DFT results

We ran DFT (PBEsol) on ordered Ga₀.₅In₀.₅P₀.₅As₀.₅ (Pmm2, orthorhombic) (under 2 GPa pressure) and found that its volume is 23.3 Å³ per atom.
We ran DFT (r2SCAN) on ordered Sc₂Te₀.₂₅Se₀.₇₅ (I4mm, tetragonal) and found that its theoretical band gap is 0.00 eV.